{"formula": "Si₂N₂O", "case": "O recoil, sinoite structure with c < b < a, coordination 2 Si, 200-atom supercell at 0 K, recoil ≈3° away from [001], 79° from the nearest bond vector, path missing the O atom 4.8 Å ahead by 0.2 Å", "xc": "r2SCAN molecular dynamics", "remark": "may be off, as a trajectory didn't conserve energy well", "maximum kinetic energy of any atom other than the PKA at a recoil energy of 17.2 eV [eV]": 1.9}